Simulation summary

Formula	Space group	Case	Method	Remark	Result	experimental value
SnMoO5	#38	at p = 5 GPa	r2SCAN+D3(BJ)	-	volume 13.5 Å³/atom	-
LiFeHf2O6	#25	at p = 8 GPa	r2SCAN	-	volume 11.7 Å³/atom	-
Fe3CoB2	#42	ε_biax = +1.6% in the (010) plane, all other strains zero	LDA	-	net moment 0.92 μB/atom	-
NaTlZn2F6	#25	at p = 2.5 GPa	PBE	-	volume 13.7 Å³/atom	-
BaSrAs	#139	-	PBEsol	-	volume 32.8 Å³/atom	-
Cs2AgInCl6 double perovskite	Fm-3m	+4.5% biaxial strain in the (001) plane	PW91	-	theoretical smallest direct gap 1.087 eV	-
CoRu3Ni2Si3	I-4m2	-	r2SCAN	-	density of states within about 0.2 eV of the Fermi level 0.966 states/eV per atom; spin polarisation near the Fermi level -28.16 %; largest spin moment on one atom 1.396 μB	-
ScPb2NbO6	P4/mmm	-	r2SCAN	-	energy of formation -2.52 eV/atom	-
InScO3	#12	-	RPBE	-	theoretical band gap 2.55 eV	-
Hf2CN	#5	ε_biax = +1.5% in the (001) plane	PBE	-	lattice constant a 5.719 Å; lattice constant b 9.905 Å; lattice constant c 5.601 Å; density 12.79 g/cm³; mean distance to the nearest neighbour 2.301 Å; shortest distance from C to its first shell of neighbours 2.293 Å	-
NiAl	#12	ε_biax = +2% in the (010) plane	r2SCAN	-	energy relative to the unstrained cell 8.193 meV/atom; mean in-plane stress, positive in tension 5.370 GPa	-
CdBiO2Cl	P21/m	-1% uniaxial strain along [001]	PBE+D3(BJ)	doubtful	hole mass (harmonic mean over directions) 2.295 m_e	-
Pb2TiRuO6	#25	-	PBE	-	energy of formation -1.60 eV/atom	-
HfSi5N8	#166	-	PBE0@PBE	-	theoretical smallest direct gap 3.919 eV	-
NaBaZrBiO6	F-43m	-	PBEsol	-	mean electron mass 0.34 m_e	-
rhombohedral BaTiO3	-	-	vdW-DF-cx	-	hole mass (harmonic mean over directions) 1.155 m_e	-
C	#227	ε_biax = +2% in the (110) plane	AIREBO (force field)	without LO-TO splitting	top optical phonon 1582 cm-1	unstrained C (diamond, Fd-3m): highest zone-centre phonon = 1332 cm⁻¹ (single crystal, T2g, Raman)
PbSiSb2	#160	-	PBE	doubtful: it includes the strain energy of another functional's geometry	energy of formation 0.22 eV/atom	-
FeAu2Ni	P4/mmm	-	r2SCAN	not the ground state; doubtful: it includes the strain energy of another functional's geometry	energy of formation 0.13 eV/atom	-
TiBNP	P-6m2	-	rev-vdW-DF2	-	density 3.549 g/cm³; mean distance to the nearest neighbour 1.899 Å; lattice constant a 3.290 Å; lattice constant c 5.174 Å; mean distance from the Ti site to its 3 nearest neighbours 1.899 Å	-
Hf2GeTiO8	P-42m	-	PBE	-	density 7.975 g/cm³; mean distance to the nearest neighbour 1.898 Å; lattice constant a 5.102 Å; lattice constant c 4.843 Å; mean distance from the Ge site to its 8 nearest neighbours 2.206 Å	-
ordered Hg0.5Zn0.5Te	#160	-	PBE+D3(BJ)+U	doubtful: the gap is so narrow that the bands may be crossed or inverted	theoretical smallest direct gap 0.080 eV	-
Mn6AgZnN2	#123	-	PBEsol	-	density of states within about 0.2 eV of the Fermi level 0.796 states/eV per atom; spin polarisation near the Fermi level -16.48 %; largest spin moment on one atom 3.192 μB	-
Nb2Ti2CN3	#65	uniaxial strain ε = -1.5% along [001]	PBEsol	-	lattice constant a 6.149 Å; lattice constant b 8.675 Å; lattice constant c 3.012 Å; density 6.938 g/cm³; mean distance to the nearest neighbour 2.132 Å; shortest distance from N to its first shell of neighbours 2.153 Å	-
ordered Hf0.25Zr0.75O2	#115	ε_biax = -0.8% in the (001) plane	r2SCAN	-	energy relative to the unstrained cell 2.909 meV/atom; mean in-plane stress, positive in tension -4.861 GPa	-
SrPbF4	#166	ε_biax = +2% in the (0001) plane	PBE	doubtful	hole mass (harmonic mean over directions) 6.258 m_e	-
ordered InP0.5Sb0.5	#156	P3m1 atomic arrangement with 50% mixed pairs	r2SCAN	-	lattice constant a 4.392 Å; lattice constant c 14.52 Å; density 5.235 g/cm³; mean distance to the nearest neighbour 2.635 Å	-
CoNiGeSi	P21/m	-	r2SCAN	-	density of states within about 0.2 eV of the Fermi level 0.292 states/eV per atom	-
AuGaBr4	-	two-dimensional crystal, constrained to the AgGaBr4 lattice	PBE	-	electron affinity 4.71 eV	-
anatase TiO2	#141	ε_biax = +2% in the (001) plane, all other strains zero	PET-OMat-S (machine-learned potential)	-	energy relative to the unstrained cell 12.95 meV/atom; mean in-plane stress, positive in tension 8.368 GPa	-
Mg2AsCl	#160	-	vdW-DF	-	volume 28.6 Å³/atom	-
Y2InN3	I4/mmm	-	PBE	-	density 6.499 g/cm³; mean distance to the nearest neighbour 2.382 Å; lattice constant a 3.441 Å; lattice constant c 14.44 Å; mean distance from the Y site to its 6 nearest neighbours 2.424 Å	-